Task: estimate the r2SCAN shifted to the HSE06 gap result for Ru3Al2Si3 (P-1).
Answer: principal refractive index at 589 nm (21° from b) 4.27, refractive index approximately perpendicular to (001) at a wavelength of 589 nm 4.73 and refractive index at 589 nm for light polarized at 32° to a 5.11

Q: What does r2SCAN shifted to the HSE06 gap give for Fr2KZrOF5 (I4mm)?
A: The direct absorption edge (α = 1 μm⁻¹) is 6.44 eV, the calculated energy difference ΔE (absorption onset minus band gap) is 0.23 eV, the direct absorption edge (α = 10 μm⁻¹) is 7.32 eV, the α at 589 nm (direct transitions only) is 0.00 per μm and the theoretical maximum power conversion efficiency of a 0.5 μm thick solar cell from direct absorption is 0.0 %.

Q: What does DFT-r2SCAN give for YCu2Ge2 (I4/mmm)?
A: The elastic modulus c<sub>11</sub> is 193 GPa, the elastic modulus c<sub>12</sub> is 57.1 GPa, the elastic modulus c<sub>13</sub> is 77.5 GPa, the elastic modulus c<sub>33</sub> is 188 GPa, the elastic modulus c<sub>44</sub> is 69.4 GPa and the elastic modulus c<sub>66</sub> is 51.0 GPa.

Task: estimate the DFT-r2SCAN result for Sr<sub>2</sub>Pt<sub>4</sub>InAl<sub>3</sub> (P-4m2).
Answer: N(E<sub>F</sub>) including spin-orbit coupling 0.44 per eV per atom